Calculated properties

Q: What does PBE0-D3(BJ)//ωB97X-D3(BJ) give for gaseous Co(O2CH)⁻ (quartet, rearranged, anion of: (formato)cobalt) (remark: the doublet is spin-contaminated, so the true gap may differ much)?
A: The doublet–quartet electronic energy gap (ED − EQ) is 0.57 eV.

Q: What does r²SCAN+rVV10 give for the reaction AsH2C(CH3)3(g) → AsHC(CH3)3* + H* (dissociative adsorption) at the two atoms of one dimer (bare Si and bare Si) on (001)-oriented Si with an otherwise Cl-saturated 2×1 surface reconstruction (cell area 2.36 nm²)?
A: The ZPVE correction to ΔE‡ referenced to the adsorbed reactants is -0.08 eV, the ZPE correction to the TS energy (relative to separated reactants) is -0.04 eV, the zero-point energy correction to the adsorption energy before reaction is 0.03 eV and the zero-point correction to the reaction energy (from the separated reactants to the product) is 0.02 eV.

Task: estimate the harmonic transition-state theory on rev-vdW-DF2 result for the reaction CCHCHC(O)CHC* + O* → CCHC(O)CHCC* + OH* on Mo(110) (remark: this method missed its lab check on barriers).
Answer: common logarithm of the rate constant of the forward reaction in s⁻¹ per site, at 200 °C and unit coverages -6.3, common logarithm of the rate constant of the forward reaction in s⁻¹ per site, at 300 °C and unit coverages -2.9, common logarithm of the rate constant of the forward reaction in s⁻¹ per site, at 400 °C and unit coverages -0.5 and base-10 logarithm of the per-site reverse rate constant in s⁻¹ at 300 °C and unit coverages 5.7

Q: What does B2GP-PLYP-D3(BJ)//ωB97X-D3(BJ) give for the dissociative (e,2e) reaction of gas-phase ZnH(NH2) leading to neutral Zn(NH2) and the H⁺ ion (remark: not checked against measurements)?
A: The thermodynamic energy threshold E_thr at 0 K is 16.96 eV.

Task: estimate the ωB97M-V//r²SCAN+rVV10 result for the reaction O-[C5H13O2Si]* + HfI4 → O-HfI3* + [C5H13O2Si]I at a full inhibitor layer of trimethoxy(propyl)silane (bound by Si(nPr)(OMe)3 + H* → SiC5H13O2* + CH4O; 2.8 per nm²), less one molecule per cell, on amorphous SiO2 with 4.1 OH per nm² (1.45 nm² cell) (remark: not checked against measurements; one patch of a glass that a learned potential made; the slab has a lower form).
Answer: ΔETS (vs. separated reactants) 0.49 eV, activation energy from the adsorbed state 2.15 eV, final-state energy with products adsorbed, relative to reactants at infinite separation -0.73 eV and net reaction energy with reactants and products at infinite separation 0.48 eV

Task: estimate the r²SCAN+rVV10 result for the reaction C2H4(g) → C2H4* (addition to dangling bonds; one C atom bonds to each site) at an atom of a step's edge and the lower terrace's nearest (bare Si and bare C) on otherwise H-covered 4H-SiC(000-1) with bilayer steps (2.62 nm² cell).
Answer: change in zero-point energy from the separated reactants to the product 0.18 eV

Q: What does LAK on r²SCAN geometries give for an O atom (bonded to 4 Zn; 2.64 Å from the defect) at an O vacancy (charge +2; the missing O was bonded to 1 In and 3 Zn; nearest metals Zn at 1.7 Å, In at 2.0 Å, Zn at 2.6 Å, Zn at 3.1 Å and Zn at 3.2 Å) in amorphous indium zinc oxide with an atomic In:Zn ratio of 1:3 (remark: such values missed their lab check; a learned potential made the glass)?
A: The ¹⁷O quadrupolar coupling constant C_Q is 1.38 MHz.

Q: What does detailed balance with unit sticking on optB88-vdW//rev-vdW-DF2 give for Co(EtCp)2 adsorbed on Si-terminated CoSi2(111) (remark: the same calculation in rev-vdW-DF2 missed its lab check on binding energies)?
A: The log10 of the desorption rate constant in s⁻¹ at 200 °C is -0.1, the log10 of the desorption rate constant in s⁻¹ at 300 °C is 3.3 and the log10 of the desorption rate constant in s⁻¹ at 400 °C is 5.6.

Q: What does scalar-relativistic CCSD(T) give for a free pair of neutral iron and nickel atoms (lowest state found, E(AB) − E(A) − E(B)) (remark: not checked against measurements)?
A: The energy relative to the separated atoms at R = 1.3 Å is 14.68 eV and the energy relative to the separated atoms at R = 2 Å is -0.634 eV.

Q: What does r²SCAN with semicore states give for an O atom (bonded to 4 In at 2.12 to 2.57 Å) in amorphous In-Zn oxide (In:Zn = 1:1) (defect-free, quenched sample 2) (remark: such values missed their lab check; a learned potential made the glass)?
A: The ¹⁷O quadrupolar coupling constant C_Q is 2.71 MHz.

Q: What does RPBE//rev-vdW-DF2 give for COOH on Si-terminated MnP-type RhSi(011), axes b < a < c (remark: the same calculation in rev-vdW-DF2 missed its lab check)?
A: The reaction energy to form it from the gases H2O, CH4 and H2 is 1.98 eV.

Task: estimate the LAK on r²SCAN geometries result for an O atom (bonded to 1 In, 1 Ga and 1 Zn; 3.90 Å from the defect) at interstitial H (charge +1; as a hydroxyl; nearest metals Ga at 2.4 Å, Zn at 2.5 Å, In at 2.9 Å, Zn at 2.9 Å and Zn at 3.0 Å) in InGaZnO4 in a low-density amorphous state at 5.24 g/cm³ (remark: such values missed their lab check; a learned potential made the glass; includes a lasting rearrangement of the glass).
Answer: ¹⁷O quadrupolar coupling constant C_Q 2.87 MHz

Task: estimate the r²SCAN+rVV10//rev-vdW-DF2 result for RuO_ads → Ru_ads + O_ads on the (10-15) surface of ruthenium (remark: this method puts whole depositions too far uphill).
Answer: reaction energy relative to isolated adsorbed species, without coadsorbate interactions -0.02 eV

Q: What does HSE06 on r²SCAN geometries give for an In atom (bonded to 6 O; 2.86 Å from the defect) at interstitial H (charge -1; as H on metal; nearest metals Ga at 1.7 Å, Ga at 2.2 Å, In at 2.3 Å, In at 2.9 Å and Ga at 3.1 Å) in amorphous indium gallium oxide with an atomic In:Ga ratio of 1:1 (remark: such values missed their lab check, which had only other elements; a learned potential made the glass; usually not the lowest form at this charge; includes a lasting rearrangement of the glass)?
A: The ¹¹⁵In quadrupolar coupling constant C_Q is 270 MHz.

Q: What does HSE06-D3(BJ)//r²SCAN+rVV10 give for HfI4 adsorbed on amorphous HfO2 with 6.7×10¹⁴ OH/cm² (surface cell area 1.19 nm²) (remark: not checked against measurements; one patch of a glass that a learned potential made)?
A: The molecular adsorption energy (negative if bound) is -3.43 eV.

Task: estimate the r²SCAN+rVV10//rev-vdW-DF2 result for the surface dissociation step CH3N(C)CH2CH2N(CH)CH3* + * → CH3N(C)CH2CH2N(C)CH3* + H* on Al/Co-terminated CoAl(110) (remark: the same calculation in rev-vdW-DF2 missed its lab check; no saddle was found on the path; the slab's lower magnetic state isn't used; the top lies below the separated reactants or products).
Answer: E_max(proposed path) − E(adsorbed reactant) -0.15 eV

Task: estimate the r²SCAN+rVV10 result for one Ti atom on free-standing graphene with a 555-777 divacancy (adsorbed state, relaxed).
Answer: atoms-in-molecules (AIM) charge on Ti 1.33 e, local magnetic moment on the Ti atom from Hirshfeld partitioning 1.57 μB, M_tot 2 μB and minimum Ti–C separation 2.22 Å

Task: estimate the r²SCAN+rVV10 result for the reaction Si-O + NH3 → Si-NH2 + H-O of one molecule with one Si-O bond in Si22C22O33H66 supercell representing low-k OSG (SiCOH) with one terminal methyl per Si (state: TS, site: one bond picked for low ETS, r = 1.63 Å, attacked Si coordination: 3 O + 1 C, leaving O coordination: 2 Si at 140° to the bond) (remark: the glass is a bond-switching model).
Answer: Bader charge on the attacked Si atom 3.10 e, leaving O Bader charge -1.56 e, partial charge (Bader) on the molecule's N -1.52 e and QTAIM charge of the transferred H atom 0.54 e

Task: estimate the HSE06 (relaxed in HSE06) result for interstitial F in amorphous In-Zn oxide (In:Zn = 1:5) (at a site where it rests at charge -1 as a fluoride ion, with F bonded to Zn at 2.03 Å, Zn at 2.13 Å, Zn at 2.46 Å, Zn at 2.47 Å, In at 2.63 Å, Fermi level at the conduction band minimum, against ½F2) (remark: a learned potential made the glass; not checked against measurements; one site in one model; includes a lasting rearrangement of the glass).
Answer: defect formation energy E^f[X^q] for q = -1 -2.60 eV

Task: estimate the B2GP-PLYP-D3(BJ)//ωB97X-D3(BJ) result for the gas-phase dissociative ionization e⁻ + Hnacnac → CH3NHC(CH2)CHC(CH3)NCH3 + H⁺ + 2 e⁻ (parent molecule: N,N'-dimethyl-2,4-pentanediimine (enamine)) (remark: this method's mean absolute error is over its lab check's limit; spin-contaminated).
Answer: thermodynamic energy threshold E_thr at 0 K 17.33 eV

Q: What does r²SCAN+rVV10 give for trichloro(cyclopentadienyl)hafnium adsorbed on clean (111) surface of platinum (surface cell area 1.07 nm²) (remark: its electronic state is in doubt)?
A: The closest approach of the molecule's Hf to any surface Pt atom is 2.56 Å, the closest approach of the molecule's Cl to any surface Pt atom is 2.37 Å, the relative lengthening of the molecule's most elongated Hf-Cl bond upon adsorption is 11 % and the Bader charge of the adsorbate is 0.25 e.

Q: What does DFT-r2SCAN give for hexagonal wurtzite AlN containing boron on 16.7% of cation sites, arranged as whole columns along [0001] (zero stress, Al40B8N48 supercell, homogeneous polarization switching via the layered hexagonal phase) (remark: the same calculation in r2SCAN+rVV10 missed its lab check; real films switch at far lower fields)?
A: The intrinsic coercive field for forward switching, from the steepest slope of the energy path is 38.9 MV/cm and the intrinsic switching field from the maximum slope of the energy path, backward is 38.9 MV/cm.

Q: What does DFT-r2SCAN give for Sn-doped InP (F-43m, 6.25% of In sites substituted, 1.2×10²¹ cm⁻³) (r2SCAN+rVV10-optimized lattice of the undoped material, ordered uncharged dopants) (remark: not checked against measurements)?
A: The Δ(EF − E_CBM) on switching on spin-orbit coupling for the pristine host in the rigid-band approximation (RBA) at the same n-type carrier density is -0.002 eV.

Task: estimate the ωB97M-V//ωB97X-D3(BJ) result for the gas-phase ion-pair formation e⁻ + W(CO)5(NCMe) → W(CO)5⁻ + MeCN⁺ + e⁻ (NCMe: acetonitrile) (remark: not checked against measurements).
Answer: thermodynamic energy threshold E_thr at 0 K 11.25 eV

Task: estimate the DFT-r2SCAN result for Ti_Rh at the (111) intrinsic stacking fault in cubic Rh [Fm-3m] (remark: this method missed its lab check).
Answer: change in fault energy per 1% of sites, estimated for a dilute random solid solution -16.4 mJ/m²

Task: estimate the B2GP-PLYP-D3(BJ)//ωB97X-D3(BJ) result for the gas-phase dissociative ionization e⁻ + P(iPr)Cl2 → PCl2 + iPr⁺ + 2 e⁻ (remark: not checked against measurements).
Answer: thermodynamic energy threshold E_thr at 0 K 10.10 eV

Q: What does rev-vdW-DF2//r²SCAN+rVV10 give for the ligand transfer F* + AlH(CH3)2 → H* + AlF(CH3)2, which hands H to a top Ga atom (originally bonded to 3 F and 2 O) on fluorinated (010)-oriented beta-phase Ga2O3, fluorine areal density 11.6×10¹⁴ cm⁻² (1.37 nm² supercell) (remark: not checked against measurements; the surface is metastable, as it has a lower form)?
A: The adsorption energy before reaction (negative if bound) is -2.50 eV, the reaction energy ΔE = E(separated products) − E(separated reactants) is -1.29 eV, the ΔE_rxn (separated reactants → adsorbed products, before desorption) is -2.17 eV and the E_des of the gaseous product is 0.89 eV.

Q: What does DFT-PBEsol give for interstitial K in α-Al2O3 [R-3c] (in the lowest form on its migration path) (remark: a rival form or path lies close; not checked against measurements)?
A: The lowest of the three principal elastic dipole components, charge +1, Fermi level pinned to the VBM (positive = lattice dilation) is 29.9 eV, the intermediate principal component of the defect elastic dipole in charge state +1, Fermi energy at the valence-band maximum, positive for a defect that expands the host is 34.2 eV and the largest principal elastic dipole component, q = +1, Fermi level referenced to and set at the VBM (positive sign for lattice dilation) is 46.6 eV.

Q: What does ωB97M-V//ωB97X-D3(BJ) give for the gas-phase dissociation OsCp → Os + Cp (remark: not checked against measurements; unsure, as CCSD(T) disagrees; a structure keeps a stray imaginary mode)?
A: The BDE at 0 K is 3.05 eV.

Task: estimate the HSE06 ΔSCF result for a Si atom (bonded to 2 O at 1.62 to 1.85 Å and 2 Si at 2.34 to 2.38 Å; 4.3 Å from the defect's centre; 0.8 Å into the Si from the interface) at a Si vacancy (charge +1; spin moment 1 μB; 0.6 Å into the Si from the interface) in a stack of SiO2/Si(001) stack (structure 3) (remark: atoms' shifts narrowly missed their lab check; one small model of the interface; the mean of any spin-split line; includes a wider rearrangement of the stack; atoms move off their sites; not converged with the cell's size; the frozen core made Si's shifts 12% too large in test molecules).
Answer: Si 2p core-level shift (CLS) referenced to the same atom in the defect-free cell 0.79 eV

Q: What does r²SCAN+rVV10 give for the reaction Mo(PhEt)2 → C16H19Mo* + H* (by C-H scission; Mo(PhEt)2 = bis(ethylbenzene)molybdenum) at a full inhibitor layer of butanethiol (bound by BuSH → C4H9* + S* + ½ H2; 2.7 per nm²) on clean (110) surface of tungsten (surface cell area 1.48 nm²) (remark: an unconfirmed saddle; the inhibitors move aside, over an unknown barrier)?
A: The partial charge of the reacting W atom at the transition state from Bader analysis is 0.36 e, the partial charge of the reacting C atom at the transition state from Bader analysis is -0.24 e and the partial charge of the reacting H atom at the transition state from Bader analysis is -0.16 e.

Task: estimate the DFT (LDA) result for perovskite-structured CaTiO3 with 1 vacancy on the Ca sublattice and 1 on the O sublattice per 8 f.u. (lowest-energy configuration found, zero stress, space group Pm, pseudocubic axes with a ≤ b ≤ c) (remark: not checked against measurements; functionals give different space groups; includes local shifts around the defects).
Answer: average a-axis polar displacement of titanium atoms 0.029 Å, average polar displacement of Ti along b 0.094 Å and average polar displacement of Ti along c 0.000 Å